DFT results

compound	space group	theory	volume [Å³/atom]
Ag$_4$Au$_4$Sb	I4/mmm, tetragonal	r2SCAN meta-GGA	18
Rb2Cu3NiF12	C2	r²SCAN+U	14
YScO$_2$S	P2$_1$/m, monoclinic	r2SCAN meta-GGA	17
ScPtBi	F-43m	r2SCAN meta-GGA	23